Calculated properties

single Pb atom on suspended h-BN monolayer with a tetravacancy centred on one N whose 6 edge atoms are substituted by O, transition-state structure for through-plane migration across the sheet
functional: r²SCAN+rVV10
E$_{def}$ of the sheet: 0.18 eV